Formula  Space group  System  Theory  Result
Ta₄Sr₃O₁₂  Im3̄  -  r2SCAN  density 7.68 g/cm³; energy above competing phases 26 meV/atom; cohesive energy 6.98 eV/atom; states at Fermi level 0.18 per eV per atom
Y6CdTl5  Cmmm  (132) surface  r2SCAN  work function 3.63 eV
Nb5Ge4  Pnma  -  PBEsol  volume 16.4 Å³/atom
MgZnSeS  P3m1  -  r2SCAN  Debye mean of the sound speeds 2.83 km/s; highest sound speed in any direction 5.34 km/s; lowest sound speed in any direction 2.28 km/s; acoustic impedance of a polycrystal 18.4 MRayl; least lattice thermal conductivity at 300 K by Cahill's model 0.65 W/(m K)